Q: What does rev-vdW-DF2 give for MoCp2Cl2 adsorbed on Mo(110) precovered with 9.1 CO per nm² (1.75 nm² cell) (remark: this method missed its lab check on clean surfaces; an adsorbed state may be short-lived)?
A: The adsorption energy E_ads (negative = bound) is -2.11 eV.